First-principles data

Compound  Symmetry  Method  Remark  Result
hexagonal LiTb5Sn3  P63/mcm, #193  r²SCAN  -  ε″ (interband, 3 eV) 11; ε″ (interband, 5 eV) 9.3
hexagonal LaTiGe3  P63/mmc, #194  r²SCAN  -  average volume of lanthanum atoms by Bader partitioning 21.5 Å3; average volume of titanium atoms by Bader partitioning 11.3 Å3; average volume of germanium atoms by Bader partitioning 23.1 Å3
tetragonal Gd5In3O  I4/mcm, #140  r²SCAN  -  average volume of gadolinium atoms by Bader partitioning 21.6 Å3; average volume of indium atoms by Bader partitioning 40.3 Å3; average volume of oxygen atoms by Bader partitioning 13.7 Å3
RbBiZnS3  P21/m  r2SCAN+rVV10  -  average net Bader charge per Rb atom 0.83 e; average net Bader charge per Bi atom 1.37 e; average net Bader charge per Zn atom 0.90 e; average net Bader charge per S atom -1.04 e
tetragonal ScNi4Ga8  I4/mmm, #139  r²SCAN  -  ΔH_f -0.4 eV/atom
monoclinic Ca2Sb2O2Se3  C2/m, #12  r²SCAN  elastically unstable  C46 -13.5 GPa
K2AuVS4  Fddd  r2SCAN+rVV10  -  average net Bader charge per K atom 0.85 e; average net Bader charge per Au atom 0.02 e; average net Bader charge per V atom 1.56 e; average net Bader charge per S atom -0.82 e
tetragonal Sr2CaAg3Sn4  P-4m2, #115  r²SCAN  -  L* (CIELAB colour) 77; CIELAB a* (+ red, − green) 2; CIE b* 5; CIELAB chroma C* 5
orthorhombic NbFeP  Pnma, #62  r²SCAN  -  C44 171 GPa; C55 158 GPa; C66 164 GPa
orthorhombic Zr8Co3Au  C222, #21  r²SCAN  -  average volume of zirconium atoms by Bader partitioning 18.3 Å3; average volume of cobalt atoms by Bader partitioning 19.4 Å3; average volume of gold atoms by Bader partitioning 25.5 Å3
triclinic KCoFe2Br8  P1, #1  r2SCAN+U+rVV10  -  4p-projected electron count per Br site in the occupied bands 5.5; occupied Br 4p band center relative to the valence band maximum -2.30 eV
orthorhombic YRuP  Pnma, #62  r²SCAN  -  ħω_p (intraband, unscreened) 2.12 eV; minimum unscreened plasma energy over polarizations 1.73 eV; energy of the lowest plasmon mode 19.01 eV; absorptance averaged over the solar spectrum in the opaque limit 51 %; visible light transmission (VLT) through a 10 nm film 31 %; hyperbolic window width 0.00 eV
orthorhombic Zr4Ni3Cu  Pmm2, #25  r²SCAN  -  ΔH_f -0.4 eV/atom
tetragonal Rb4RhTeCl12  P4/mmm, #123  r²SCAN  -  mean-field estimate of the ordering temperature 47 K; paramagnetic Curie temperature θ_p 47 K; total magnon bandwidth W_mag 67 meV
monoclinic NaInGe2O6  C2/c, #15  r²SCAN  -  effective mass of electrons normal to the (100) plane 0.33 m_0; effective electron mass in the c direction 0.35 m_0; electron effective mass along [010] 0.36 m_0
FeNiRh4  Pmmm  HSE  -  calculated band-gap energy 0.0 eV